We ran DFT-HSE06 on Gd on Ge's site in α-GeTe and found that its closest gadolinium–tellurium distance, charge state +1 is 3.06 Å and its displacement of Gd from the lattice site in charge state +1 is 0.34 Å.